Compound & Space group & Case & Theory & Unit cell dimension a [Å] & Unit-cell parameter c [Å] & Average distance from the dopant site to its 10 nearest neighbors [Å] & per-atom volume change ΔV/V0 [%] \\
\hline
NiCuSn4 & P4/mmm & In substitutional on Sn, on 1 of 16 sublattice sites & DFT (r2SCAN) & 4.454 & 6.346 & 2.979 & -0.379 \\